DFT results

r2SCAN meta-GGA predicts that Br5 Rb1 S1 Ta1 Tl1 in Imm2, #44 has an effective mass of electrons of 1.20 m0.
DFT (PBEsol) gives a Mo-for-Mn substitution in Co2 Mn1 Ta1 in Fm-3m, #225 (1 out of 8) a N(E) within ~0.4 eV of EF of 0.820 states/eV per atom, a spin polarization near EF of 11.18 %, a total spin magnetic moment of the cell of 44.36 μB and a largest on-site spin moment of 3.353 μB.
PBEsol+D3(BJ) gives Bi2 Ca2 Cd1 in Cmc21, #36 (remark: doubtful: it includes the strain energy of another functional's geometry) a ΔEf of -0.67 eV/atom.
HSE06 hybrid DFT predicts that a (11-20)-oriented surface of Cr1 Mo1 N4 W2 in P-6m2, #187 (5.6-Å-thick slab) has a calculated electronic band gap of 0.00 eV.
r2SCAN meta-GGA gives As1 Ca1 S1 Y1 in R3m, #160 (remark: doubtful) an effective mass of electrons of 0.30 m0.
HSE06 hybrid DFT predicts that a Zn-for-In substitution in spinel CdIn2O4 (1 out of 16) has a calculated largest spacing between adjacent energy levels near the Fermi level of 1.895 eV, a calculated energy gap between occupied and unoccupied states of 0.000 eV, a total spin magnetic moment of the cell of 1 μB and a largest on-site spin moment of 0.120 μB.
HSE06 hybrid DFT predicts that a vanadium-for-Cd substitution in As2 Cd1 in I4122, #98 (1 out of 16) has a calculated energy gap between occupied and unoccupied states of 0.906 eV, a total spin magnetic moment of the cell of 3 μB and a largest on-site spin moment of 2.659 μB.
HSE06 hybrid DFT gives a (10-10)-oriented surface of Rh1 Ru2 in P-3m1, #164 (9.3-Å-thick slab) a calculated electronic band gap of 0.00 eV.
DFT (PBEsol) gives a (110)-oriented surface of In1 Rh1 Ru1 Ti1 in F-43m, #216 (8.8-Å-thick slab) a N(E) within ~0.2 eV of EF of 0.578 states/eV per atom.
TM predicts that Pb substituting for Ga (site 2 of 2) in InGaSe2 in Pmm2 (1 in 8) (remark: doubtful) has a total spin magnetic moment of the cell of 0.334 μB and a largest on-site spin moment of 0.059 μB.
optPBE-vdW predicts that Co3 Mn1 Ni5 Pt7 in Imm2, #44 has a N(E) within ~0.4 eV of EF of 1.356 states/eV per atom, a spin polarization near EF of -30.02 % and a largest on-site spin moment of 3.293 μB.
HSE06 hybrid DFT gives a N-for-O substitution (next to 2 Nb and 1 V) in Nb1 O4 V1 in P2/c, #13 (1 out of 16) a calculated largest spacing between adjacent energy levels near the Fermi level of 2.472 eV, a calculated energy gap between occupied and unoccupied states of 2.472 eV, a total spin magnetic moment of the cell of 7 μB and a largest on-site spin moment of 1.642 μB.
vdW-DF2 predicts that Ti3ZnAl2 in P4/mmm (remark: doubtful: it includes the strain energy of another functional's geometry) has a ΔEf of -0.31 eV/atom.
DFT (PBEsol) gives Al1 Gd1 Ni1 in P-62m, #189 a N(E) within ~0.2 eV of EF of 0.795 states/eV per atom, a spin polarization near EF of -0.40 %, a G_Hill of 37.73 GPa, a Hill-averaged Young's modulus of 100.1 GPa, a C11 of 134.7 GPa and a C12 of 61.68 GPa.
vdW-DF2 gives a neutral In interstitial in La14InSn in P4/mmm (32-atom cell) a N(E) within ~0.4 eV of EF of 1.444 states/eV per atom.
DFT (PBEsol) gives the (100) surface of CaIrSn in P4/nmm (8.8 Å film) a N(E) within ~0.2 eV of EF of 0.482 states/eV per atom.